r2SCAN+rVV10 gives ThAsTe2 in Cmcm a current spin polarization P (majority minus minority) of 0.0 %, an rms Fermi velocity of 11.42 10⁵ m/s, a minimum plasma energy ħω_p over all directions of 1.42 eV, a product of bulk resistivity and electron mean free path of 18.7 10⁻¹⁶ Ω m², a best-axis ρλ product of 13.1 10⁻¹⁶ Ω m² and a highest ρλ among the transport axes of 103.8 10⁻¹⁶ Ω m².

DFT-r2SCAN predicts that Nb₄N₅ in I4/m, #87 has a current spin polarization P (majority minus minority) of 0.0 %, a minimum plasma energy ħω_p over all directions of 2.90 eV, a largest plasma energy ħω_p along any direction of 7.76 eV, a product of bulk resistivity and electron mean free path of 15.1 10⁻¹⁶ Ω m², a best-axis ρλ product of 7.1 10⁻¹⁶ Ω m² and a highest ρλ among the transport axes of 35.0 10⁻¹⁶ Ω m².